[HSE06 on r2SCAN geometries] a-InGaZnO₄ at a low density of 5.53 g/cm³, O atom (bonded to 1 Ga and 2 Zn; 3.81 Å from the defect) at an O vacancy (charge 0; the missing O was bonded to 1 In, 2 Ga and 1 Zn; nearest metals Zn at 1.5 Å, Ga at 1.7 Å, Ga at 2.3 Å, In at 2.4 Å and Ga at 3.7 Å) (remark: such values missed their lab check; a learned potential made the glass; the sign means little, as η is near 1): ¹⁷O NMR quadrupolar coupling parameter C_Q = -3.94 MHz
[r2SCAN] amorphous In-Ga-Zn-O (In:Ga:Zn = 1:1:4), O atom (bonded to 1 Ga and 2 Zn; 2.93 Å from the defect) at an O vacancy holding one H (charge +1; as H on metal; the missing O was bonded to 2 Ga and 1 Zn; nearest metals Zn at 1.9 Å, Ga at 1.9 Å, Ga at 1.9 Å, Ga at 3.2 Å and Ga at 3.4 Å) (remark: such values missed their lab check; a learned potential made the glass; the sign means little, as η is near 1): ¹⁷O NMR quadrupolar coupling parameter C_Q = -4.10 MHz, electric field gradient asymmetry parameter = 0.99
[r2SCAN with semicore states] amorphous In-Ga-Zn oxide (In:Ga:Zn = 1:1:2), O atom (bonded to 1 In and 3 Zn at 1.84 to 2.21 Å), defect-free, quenched sample 1 (remark: such values missed their lab check; a learned potential made the glass): ¹⁷O NMR quadrupolar coupling parameter C_Q = 2.63 MHz
[r2SCAN] amorphous In-Ga-Zn-O (In:Ga:Zn = 3:1:1), O atom (bonded to 2 In and 1 Ga; 2.87 Å from the defect) at an O vacancy holding one H (charge +1; as H on metal; the missing O was bonded to 2 In and 2 Zn; nearest metals Zn at 2.0 Å, In at 2.1 Å, In at 2.4 Å, Zn at 2.6 Å and Zn at 3.1 Å) (remark: such values missed their lab check; a learned potential made the glass): ¹⁷O NMR quadrupolar coupling parameter C_Q = 1.94 MHz, electric field gradient asymmetry parameter = 0.48
[LAK on r2SCAN geometries] amorphous In-Ga-Zn-O (In:Ga:Zn = 2:1:1), O atom (bonded to 1 In and 2 Ga at 1.83 to 2.13 Å), defect-free, quenched sample 6 (remark: such values missed their lab check; a learned potential made the glass): ¹⁷O NMR quadrupolar coupling parameter C_Q = 4.84 MHz
[r2SCAN] amorphous form of Ga₂O₃, O atom (bonded to 3 Ga at 1.86 to 1.89 Å), defect-free, quenched sample 4 (remark: such values missed their lab check; a learned potential made the glass): ¹⁷O NMR quadrupolar coupling parameter C_Q = 5.71 MHz, electric field gradient asymmetry parameter = 0.31
[r2SCAN] amorphous In-Ga-Zn-O (In:Ga:Zn = 3:1:2), O atom (bonded to 3 In; to 4 In without the defect; 2.20 Å from the defect) at an O vacancy (charge 0; the missing O was bonded to 3 In and 1 Zn; nearest metals Zn at 1.6 Å, In at 1.9 Å, In at 2.5 Å, In at 2.9 Å and In at 3.1 Å) (remark: such values missed their lab check; a learned potential made the glass; it may ionize in a larger cell): ¹⁷O NMR quadrupolar coupling parameter C_Q = 4.51 MHz, electric field gradient asymmetry parameter = 0.77
[HSE06 on r2SCAN geometries] amorphous In-Ga-Zn oxide (In:Ga:Zn = 1:2:1), O atom (bonded to 1 In and 2 Ga; to 2 In and 2 Ga without the defect; 3.16 Å from the defect) at an O vacancy (charge +2; the missing O was bonded to 3 In; nearest metals In at 2.3 Å, In at 2.5 Å, In at 2.7 Å, Ga at 3.3 Å and Ga at 3.9 Å) (remark: such values missed their lab check; a learned potential made the glass): ¹⁷O NMR quadrupolar coupling parameter C_Q = 3.42 MHz
[r2SCAN with semicore states] amorphous In-Ga-Zn-O (In:Ga:Zn = 2:1:2), O atom (bonded to 2 In and 1 Zn at 1.88 to 2.17 Å), defect-free, quenched sample 1 (remark: such values missed their lab check; a learned potential made the glass): ¹⁷O NMR quadrupolar coupling parameter C_Q = 2.75 MHz
[HSE06 on r2SCAN geometries] amorphous In-Ga-Zn-O (In:Ga:Zn = 4:2:3), O atom (bonded to 2 In, 1 Ga and 1 Zn; 3.52 Å from the defect) at an O vacancy (charge 0; the missing O was bonded to 1 In, 1 Ga and 1 Zn; nearest metals In at 1.4 Å, Zn at 1.9 Å, Zn at 2.7 Å, Ga at 3.1 Å and In at 3.4 Å) (remark: such values missed their lab check; a learned potential made the glass; the sign means little, as η is near 1): ¹⁷O NMR quadrupolar coupling parameter C_Q = 3.35 MHz
[LAK on r2SCAN geometries] amorphous In-Zn oxide (In:Zn = 2:1), O atom (bonded to 2 In and 1 Zn at 1.97 to 2.21 Å), defect-free, quenched sample 1 (remark: such values missed their lab check; a learned potential made the glass): ¹⁷O NMR quadrupolar coupling parameter C_Q = -1.79 MHz
[r2SCAN with semicore states] amorphous indium-gallium oxide (1:2 In:Ga), O atom (bonded to 1 In and 2 Ga at 1.83 to 2.19 Å), defect-free, quenched sample 2 (remark: such values missed their lab check; a learned potential made the glass): ¹⁷O NMR quadrupolar coupling parameter C_Q = -4.94 MHz
[r2SCAN] amorphous indium-gallium oxide (3:1 In:Ga), O atom (bonded to 2 In and 1 Ga; 2.46 Å from the defect) at interstitial H (charge -1; as H on metal; nearest metals In at 1.8 Å, In at 2.0 Å, Ga at 2.4 Å, In at 2.9 Å and In at 3.5 Å) (remark: such values missed their lab check; a learned potential made the glass; usually not the lowest form at this charge; includes a lasting rearrangement of the glass): ¹⁷O NMR quadrupolar coupling parameter C_Q = 5.01 MHz, electric field gradient asymmetry parameter = 0.26
[LAK on r2SCAN geometries] amorphous indium-zinc oxide (1:5 In:Zn), O atom (neighbours In at 2.10 Å (which has 5 O), Zn at 2.12 Å (4 O), In at 2.15 Å (6 O), In at 2.18 Å (5 O); 2.73 Å from the defect) at interstitial H (charge -1; as H on metal; nearest metals Zn at 1.7 Å, Zn at 1.9 Å, In at 2.5 Å, Zn at 2.6 Å and Zn at 2.7 Å) (remark: such values missed their lab check; a learned potential made the glass; usually not the lowest form at this charge): ¹⁷O NMR quadrupolar coupling parameter C_Q = 1.81 MHz, electric field gradient asymmetry parameter = 0.05
[HSE06 on r2SCAN geometries] amorphous In-Ga-Zn-O (In:Ga:Zn = 10:1:1), O atom (bonded to 3 In; 2.99 Å from the defect) at an O vacancy (charge +2; the missing O was bonded to 3 In; nearest metals In at 1.7 Å, In at 2.3 Å, In at 2.4 Å, In at 3.1 Å and In at 3.3 Å) (remark: such values missed their lab check; a learned potential made the glass; includes a lasting rearrangement of the glass): ¹⁷O NMR quadrupolar coupling parameter C_Q = 3.92 MHz
[HSE06 on r2SCAN geometries] amorphous indium-zinc oxide (1:3 In:Zn), O atom (bonded to 1 In and 3 Zn; 2.91 Å from the defect) at an O vacancy holding two H (charge +2; as one H on metal and a hydroxyl; the missing O was bonded to 1 In and 3 Zn; nearest metals Zn at 1.9 Å, Zn at 1.9 Å, In at 2.4 Å, Zn at 2.5 Å and Zn at 3.0 Å) (remark: such values missed their lab check; a learned potential made the glass): ¹⁷O NMR quadrupolar coupling parameter C_Q = -1.33 MHz